Crystal	Symmetry	Case	Method	Remark	DOS near EF (about ±0.4 eV) [states/eV per atom]
LiCuTi4S8	F-43m	-	DFT-r2SCAN	doubtful	0.475
zirconium titanium nitride ZrTiN2	C2/m	C2/m configuration	DFT (LDA)	-	0.364